Task: estimate the PBEsol result for Si: the Si(001) surface with 1 Cl, 1 Ge and 3 H added, structure 06756a.
Answer: energy relative to the initial configuration -3.35 eV